Calculations on a gain peak (mostly the symmetric C-H stretch of CH3 bonded to Si) in the infrared difference spectrum (after less before, reacting groups only, field normal to the surface, 20 cm-1 line width) of the step Si-H* + SiMe3(NMe2) → Si-SiMe3* + HNMe2 on Si0.5Ge0.5(100)-(2×1):H (one H bonded to each dimer atom) (1.2 nm² surface cell) with r2SCAN+rVV10 (remark: one random arrangement of the alloy; the product may have lower forms) yield an ω_harm of 3007 cm^-1.

With DFT (PBEsol), we obtain for the band of the bend of CH bonded to two C and Hf (mixed with the rock of CH3 bonded to N; the 3rd highest in wavenumber of 6 such; 2 modes per cell) at the reacting site after the step Si-H* + HfCp(NMe2)3 → Si-Hf(C5H5)(NMe2)2* + HNMe2 on H-passivated Si(100)-2×1 surface made up of H–Si–Si–H dimers (1.2 nm² surface cell) (remark: the product may have lower forms) an ω_harm (intensity-weighted mean) of 1035 cm^-1.

With PBEsol at r2SCAN's lattice, we obtain for the (Sn(Si) + C(Si)) complex in quartz (SiO2) (P3221, #154) (charge +1, C1 symmetry, local vibrational mode: the 2nd highest of 2) (remark: its lab check passed, but had no case like this) a harmonic vibrational wavenumber of 1459 cm^-1.

Calculations on the (H(i) + C(O)) complex in ordered Hf0.5Zr0.5O2 (Pc, #7) (polar orthorhombic phase, Hf and Zr in alternate (001) planes, charge -1, at a 4-fold site of O, C1 symmetry, local vibrational mode: the 2nd highest of 3, a bend or wag of H across its bond to C) with HSE06 at r2SCAN's lattice yield a harmonic vibrational wavenumber of 1021 cm^-1.

Calculations on the (N(C) + C(Si)) complex in 4H-SiC (P63mc, #186) (4H polytype, charge +1, Cs symmetry, local vibrational mode: the 3rd highest of 3, mostly of atoms other than the defect's C and N, in a phonon gap) with HSE06 at r2SCAN's lattice (remark: its lab check passed, but had no case like this) yield a harmonic vibrational wavenumber of 648 cm^-1.

With HSE06 at r2SCAN's lattice, we obtain for interstitial F next to interstitial H in monoclinic HfO2 (P21/c) (charge 0, C1 symmetry, local vibrational mode: the highest of 2, mainly a stretch of O-H) a harmonic vibrational wavenumber of 3670 cm^-1.

With r2SCAN+rVV10, we obtain for a loss peak (mostly the Mo-N stretch of N bonded to Mo and Si) in the infrared difference spectrum (after less before, reacting groups only, field normal to the surface, 20 cm-1 line width) of the step N-MoF5* + N2H4 → N-MoF4(NHNH2)* + HF (earlier: MoF6 binds at N-H and loses F as HF; one surface proton had also moved) on (0001)-oriented β-Si3N4 with 6.0 NH2 and 6.0 NH surface species per nm² (1.5 nm² surface cell) (remark: such values missed their lab check in r2SCAN+rVV10; the product may have lower forms) an ω_harm of 1107 cm^-1.

With r2SCAN+rVV10, we obtain for the band of the antisymmetric C-H stretch of CH3 bonded to N (6 modes per cell) at the reacting site after the step Ge-H* + Hf(NEtMe)4 → Ge-Hf(NEtMe)3* + HNEtMe on H-passivated Ge(100)-2×1 surface made up of H–Ge–Ge–H dimers (1.3 nm² surface cell) (remark: the product may have lower forms) an ω_harm (intensity-weighted mean) of 2982 cm^-1, a ν_anh (Morse estimate) of 2849 cm^-1 and a harmonic vibrational frequency upon H-to-D isotopic substitution of 2205 cm^-1.